First-principles data

1. MgInAlSe4 (space group I-4, No. 82): HSE06+BSE n(589 nm) with excitonic effects 2.690
2. ordered AlAs0.5Sb0.5 (space group Pmm2, No. 25): DFT (PBEsol) (remark: without LO-TO splitting) top zone-centre optical mode 358 cm⁻¹
3. PdIr2Si2 (space group P-3m1, No. 164): DFT (PBEsol) lowest ω_opt(Γ) (< 0 if imaginary) 111.5 cm⁻¹
4. SrMgBiH (space group P4/nmm, No. 129): HSE06 hybrid DFT lowest ω_opt(Γ) (< 0 if imaginary) 65.97 cm⁻¹
5. SrIr2O6 (space group P-31m, No. 162): MS-B86bl near-Fermi-level density of states (DOS, window half-width ≈ 0.2 eV) 0.570 states/eV per atom, spin polarization near the Fermi level 39.17 %, largest on-site spin moment 0.545 μB
6. AuCuZn4 (space group C2/m, No. 12): DFT (PBEsol) calculated band gap Eg 0.00 eV
7. B20 chromium monosilicide: r2SCAN meta-GGA Hill-averaged Poisson ratio 0.250, polycrystalline longitudinal sound velocity 8.492 km s⁻¹, polycrystalline shear wave velocity 4.903 km s⁻¹, Debye temperature from elastic constants 711.2 K
8. HfSe2 (space group R-3m): HSE06+D3 (remark: doubtful: two programs disagree under rev-vdW-DF2) calculated band gap Eg 1.06 eV; vs expt.: HfSe2 (P-3m1): band gap 1.13 eV (n-type)
9. Mo2TiC3 (space group I4/mmm, No. 139): PET-OMAD-S (machine-learned potential) lowest ω_opt(Γ) (< 0 if imaginary) 125.2 cm⁻¹
10. Ba3CoN2O (space group P4/mmm, No. 123): DFT-LDA net magnetization 0.18 μB/atom
11. SrPbSe2 (space group R-3m, No. 166): WC (remark: doubtful: it includes the strain energy of another functional's geometry) ΔHf -1.28 eV per atom
12. MgCd2SeSTe (space group Cm): PET-OMat-S+D3(BJ) (machine-learned potential) G_Hill 13.59 GPa, VRH Young's modulus 37.24 GPa, Hill-averaged Poisson ratio 0.371, polycrystalline longitudinal sound velocity 3.733 km s⁻¹, polycrystalline shear wave velocity 1.692 km s⁻¹, Debye temperature from elastic constants 186.1 K
13. MgAgPtZn (space group F-43m): DFT-LDA V/N 14.8 Å³ per atom
14. Ba2SrS3 (space group P-3m1, No. 164): TASK electron band mass 0.44 m0
15. silver thioaluminate (space group R-3m, No. 166): PBEsol on HSE06 bands+SOC directionally averaged electron mobility at 300 K 218.2 cm²/Vs, basal-plane electron mobility at 300 K 217.3 cm²/Vs, electron mobility along the c axis at 300 K 219.9 cm²/Vs, μn (∥ strain plane, avg., 300 K) 217.3 cm²/Vs, cross-plane electron mobility (normal to the strained plane, 300 K) 219.9 cm²/Vs, p-type carrier mobility at 300 K (orientational average) 34.48 cm²/Vs
16. MgTi2O4 (space group Fd-3m), -1% uniaxial strain along [001]: PBEsol+DMFT calculated band gap Eg 0.00 eV